We ran r2SCAN meta-GGA on ordered TiSi0.75Ge0.25 (Fmmm, orthorhombic) (under uniaxial strain of +2.4% in the [001] direction, other dimensions fixed) and found that its DOS within ~0.2 eV of EF is 0.569 states/eV per atom, its elastic strain energy is 2.795 meV atom⁻¹ and its uniaxial tensile stress (negative in compression) is 2.697 GPa. We ran revPBE+D3(BJ) on the Ag-Cd compound Ag3Cd (P6_3/mmc, hexagonal) (remark: doubtful) and found that its DOS within ~0.2 eV of EF is 0.204 states/eV per atom. We ran DFT-LDA on Si2CGe (P3m1, trigonal) (uniaxial strain ∥ [0001]: -2.4%) and found that its DOS within ~0.2 eV of EF is 0.204 states/eV per atom, its average Fermi velocity is 5.095 10⁵ m/s, its elastic strain energy is 7.486 meV atom⁻¹ and its uniaxial tensile stress (negative in compression) is -7.351 GPa. When the Ti-Ta-Mo-Ru compound Ti2TaMoRu4 (P4/mmm, tetragonal) is calculated with WC, the DOS within ~0.2 eV of EF is 1.128 states/eV per atom. We ran rev-vdW-DF2 on SiC (Imm2) (remark: doubtful) and found that its DOS within ~0.2 eV of EF is 0.234 states/eV per atom. We ran DFT (PBE) on the bismuth arsenide Bi7As3 (Cm, monoclinic) (biaxially strained by -3% in the (010) plane) (remark: doubtful) and found that its DOS within ~0.2 eV of EF is 0.160 states/eV per atom. We ran revPBE on ordered Si1.5Ge0.5C (Imm2, orthorhombic) (uniaxial strain ∥ [100]: +0.8%) and found that its DOS within ~0.2 eV of EF is 0.126 states/eV per atom. We ran DFT (PBE) on WMoN2 (Imm2) (+2% uniaxial strain along [100]) and found that its DOS within ~0.2 eV of EF is 0.545 states/eV per atom, its average Fermi velocity is 5.618 10⁵ m/s, its elastic strain energy is 6.390 meV atom⁻¹ and its uniaxial tensile stress (negative in compression) is 9.899 GPa. When CoIr2 (P-3m1) is calculated with DFT (PBEsol), the DOS within ~0.2 eV of EF is 1.067 states/eV per atom, the average Fermi velocity is 4.672 10⁵ m/s, the spin polarization near the Fermi level is -14.94 % and the largest atomic spin magnetic moment is 1.434 Bohr magnetons. We ran r2SCAN meta-GGA on the Fe-Pt-Ni compound FePtNi2 (Pmmm, orthorhombic) (biaxially strained by -0.8% in the (001) plane) and found that its DOS within ~0.2 eV of EF is 0.752 states/eV per atom, its average Fermi velocity is 3.470 10⁵ m/s, its spin polarization near the Fermi level is -56.91 % and its largest atomic spin magnetic moment is 3.119 Bohr magnetons. We ran vdW-DF-C09 on the Ag-Sn compound AgSn (Pm-3m, cubic) (in the AgPb lattice) and found that its DOS within ~0.2 eV of EF is 0.372 states/eV per atom, its average Fermi velocity is 11.50 10⁵ m/s, its elastic stiffness constant C11 is 52.04 GPa and its elastic stiffness constant C12 is 55.60 GPa. When InBPBi (Pmm2) is calculated with revTPSS, the DOS within ~0.2 eV of EF is 0.470 states/eV per atom and the average Fermi velocity is 6.781 10⁵ m/s.